First-principles data

La₂Au₄ZnCd₃ intermetallic (space group No. 21); DFT-r2SCAN; average bond length from Cd to its 8 closest atoms: 2.901 Å